{"compound": "cubic Y₂O₃", "space_group": "Ia-3", "system": "Al-for-Y substitution, charge -1, spin 1/2, on the Y site with 6 O at a mean 2.28 Å, about C1 symmetry, nucleus: Y with 6 O at 2.22 to 2.47 Å, 3.77 Å from the atom with the most spin", "method": "PBEsol on HSE06 geometries", "remark": "hardly checked against measurements for such a metal; the orbital term is left out, and may be large; the isotropic part lacks core polarization", "isotropic ⁸⁹Y hyperfine coupling a [MHz]": -49.5, "axial ⁸⁹Y hyperfine coupling b (A∥ = a + 2b) [MHz]": -3.78}